GFN1-xTB (tight binding) predicts that ordered Mo0.5W0.5S2 in P-6m2, #187 (under biaxial strain of +1.6% in the (0001) plane) (remark: doubtful: it relaxed to a cell whose proportions differ from the given one's by over 8%) has a hole conductivity effective mass (directional harmonic mean) of 0.672 mₑ, a strain energy of 5.789 meV per atom and an average of the two in-plane principal stresses (tension taken as positive) of 3.248 GPa. SevenNet-l3i5 (machine-learned potential) gives HfZrVN3 in Imm2, #44 (under biaxial strain of +1% in the (001) plane) a strain energy of 2.739 meV per atom and an average of the two in-plane principal stresses (tension taken as positive) of 3.940 GPa. DFT-PBE predicts that delta-MoN in P63mc (+1% biaxial strain in the (0001) plane) has a strain energy of 3.422 meV per atom and an average of the two in-plane principal stresses (tension taken as positive) of 5.644 GPa. optB88-vdW+U gives Ni3N4 in Fd-3m, #227 a volume of 8.6 Å^3/atom.